Task: estimate the r2SCAN+U result for O2 V1 [P4/nmm].
Answer: net moment 0.00 μB per atom

Q: What does HSE06 give for As3 Cu1 Mn3 Ra2 Te1 [P4/nmm]?
A: The calculated least direct gap is 1.00 eV and the calculated band gap with spin-orbit coupling is 0.83 eV.

Task: estimate the r2SCAN+rVV10 result for Ba1 S2 Sn2 [P-3m1].
Answer: volume 34.4 Å³ per atom

Q: What does r2SCAN give for Fe1 H6 V2 [I4/mmm]?
A: The density is 4.72 g/cm³, the energy above competing phases is 55 meV/atom, the cohesive energy is 3.25 eV/atom and the states at Fermi level is 0.36 per eV per atom.

Task: estimate the r2SCAN result for Mo1 Nb5 Sb2 [P-4m2].
Answer: energy given off on taking up H2 0.44 eV per molecule and mass that the first step takes up as H2 0.61 %

Q: What does r2SCAN+rVV10 give for Al1 O1 P1 Zn1 [P1] (no spin)?
A: The volume is 15.8 Å³ per atom.

Q: What does HSE06+D3 give for O5 Pd1 Te2 [C2/c]?
A: The calculated least direct gap is 2.66 eV, the density is 6.43 g/cm³ and the energy above competing phases is 60 meV/atom.

Task: estimate the r2SCAN result for B3 K2 Na3 [P-4m2].
Answer: density 1.14 g/cm³, energy above competing phases 48 meV/atom, cohesive energy 2.95 eV/atom and states at Fermi level 0.34 per eV per atom

Q: What does r2SCAN give for HfInGa2 [I4/mmm]?
A: The density is 9.74 g/cm³, the energy above competing phases is 28 meV/atom, the cohesive energy is 3.96 eV/atom and the states at Fermi level is 0.26 per eV per atom.

Task: estimate the r2SCAN result for In3 O6 Y1 [P21/m].
Answer: density 7.09 g/cm³ and cohesive energy 5.14 eV/atom

Task: estimate the HSE06 result for Ge2 O6 Te1 [P-31m].
Answer: calculated least direct gap 3.19 eV

Q: What does r2SCAN give for Ni1 O3 Te1 [Pnma]?
A: The volume is 11.6 Å³ per atom.

Task: estimate the r2SCAN+U result for In1 Mo1 O3 [P-1].
Answer: net moment 0.00 μB per atom

Q: What does r2SCAN+rVV10 give for Ni3 Te5 Ti1 [R-3m]?
A: The net moment is 0.00 μB per atom.

Task: estimate the r2SCAN result for Al1 C2 Cr4 Li1 [Pmma].
Answer: net moment 0.00 μB per atom

Task: estimate the r2SCAN result for Br9 Cs3 Fe2 [R-3c].
Answer: energy of formation -1.35 eV per atom

Q: What does r2SCAN give for the (01-12) surface of BaY2MnHPO2F2 [R3m] (remark: may be polar)?
A: The surface energy is 0.71 J/m².

Q: What does r2SCAN give for Al1 Be9 Fe6 Nb3 Sc5 [R3m]?
A: The volume is 13.3 Å³ per atom.

Q: What does r2SCAN give for Co1 O2 Sr1 [Pca21]?
A: The gain of a spin spiral over the lowest collinear order is 0.0 meV per magnetic atom, the twist of the spin spiral is 0 ° per nm and the angle from collinear of the spiral's nearest spins that turn is 0.00 °.

Task: estimate the r2SCAN+rVV10 result for Mo1 O6 Sn3 [P21/c].
Answer: density 6.02 g/cm³, energy above competing phases 34 meV/atom, cohesive energy 5.13 eV/atom and states at Fermi level 0.06 per eV per atom

Task: estimate the r2SCAN result for ZrNiAg2 [Cmcm].
Answer: density 8.92 g/cm³, energy above competing phases 82 meV/atom, cohesive energy 4.17 eV/atom and states at Fermi level 0.45 per eV per atom

Q: What does r2SCAN+U give for Li2CuVO4 [Imma]?
A: The density is 4.41 g/cm³ and the energy above competing phases is 137 meV/atom.

Q: What does r2SCAN give for WGa9 [P4/mmm]?
A: The volume is 20.0 Å³ per atom.

Q: What does r2SCAN+rVV10 give for Br2 Fe2 S1 [C2/m]?
A: The energy of formation is -0.59 eV per atom.

Q: What does revTPSS give for N8 Sr4 Ti3 V1 [P4mm]?
A: The density is 4.75 g/cm³ and the states at Fermi level is 0.11 per eV per atom.

Q: What does r2SCAN give for the (2-1-12) surface of Al1 Mg3 Mo6 N12 Ni1 [P312]?
A: The surface energy is 2.39 J/m².

Q: What does r2SCAN+rVV10 give for the (21-31) surface of O3 Te1 [R-3c]?
A: The ionization potential is 6.35 eV.

Q: What does r2SCAN+U give for LiNi3O4 [I41]?
A: The shear modulus is 95 GPa and the Young's modulus is 240 GPa.

Q: What does HSEsol give for Ir2 O6 W1 [P42/mnm]?
A: The volume is 10.6 Å³ per atom.

Q: What does r2SCAN+DMFT at 600 K with a fixed double counting give for MnNi3Si8 [Pm-3m] (double counting: fixed, bands: r2scan, kelvin: 600)?
A: The magnetic ions' share of the states at the poorer edge of the gap by DMFT, taken as 0 if there is no gap or a wide band sets it is 0.00 %.

Task: estimate the r2SCAN+rVV10 result for Al1 In1 S1 Se2 [Cmc21].
Answer: density 4.48 g/cm³, energy above competing phases 39 meV/atom and cohesive energy 3.86 eV/atom

Q: What does r2SCAN+U give for SrCrF5 [P212121]?
A: The calculated least direct gap is 4.05 eV.